AgTi2 [I4/mmm], cadmium atom occupying a titanium lattice site (Cd(Ti)), 1 of 18 replaced
functional: DFT-LDA
average DOS within approximately ±0.4 eV of the Fermi level: 0.827 states/eV per atom

IrV11 [Immm]
functional: r2SCAN+SOC
remark: doubtful: it includes the strain energy of another functional's geometry
formation energy: -0.21 eV/atom

GaMo2C MAX phase, fluorine atom occupying a carbon lattice site (F(C)), 1 of 8 replaced
functional: DFT (PBEsol)
average DOS within approximately ±0.4 eV of the Fermi level: 0.602 states/eV per atom

BaGa4O7 [Pmn21], Ge substituting for Ga (site 1 of 2), 12.5% Ge
functional: DFT (r2SCAN)
lattice parameter a: 13.13 Å
unit-cell edge length b: 5.270 Å
length of lattice vector c: 5.055 Å
average nearest-neighbor distance at the 4-coordinate dopant site: 1.781 Å
volume change per atom: 2.226 %

Sr2Pd4Zn3Al [P-4m2], Tl substituting for Al, 1 in 4
functional: DFT (PBEsol)
substitutional energy: 0.87 eV

Al3PdMg3Ge2 [P-62m], (10-10) surface, 11.7 Å slab
functional: DFT (r2SCAN)
average DOS within approximately ±0.2 eV of the Fermi level: 0.259 states/eV per atom

Co2YP2 [P4/nmm], (1 0 0) surface, 5.8 Å slab
functional: DFT (r2SCAN)
surface formation energy: 1.57 J m-2

CuScSeS [Cm]
functional: DFT (PBEsol)
formation energy: -1.23 eV/atom